{"compound": "Ga3 Pt5", "space_group": "#55", "system": "-3% strain along [001], no Poisson relaxation", "method": "rMS-RPBEl", "computed band gap [eV]": 0.00}
{"compound": "NbCuAl", "space_group": "Imma", "method": "HSE06", "density of states within about 0.2 eV of the Fermi level [states/eV per atom]": 0.394}
{"compound": "Be2 Cd3 S5", "space_group": "#44", "method": "PBEsol", "computed smallest direct gap [eV]": 1.806}
{"compound": "Ag3SO4F", "space_group": "P-43m", "system": "-1.2% biaxial strain in the (001) plane", "method": "HSE06", "computed smallest direct gap [eV]": 3.756, "hole mass (harmonic mean over directions) [m_e]": 1.257, "energy relative to the unstrained cell [meV/atom]": 0.465, "mean in-plane stress, positive in tension [GPa]": -0.373}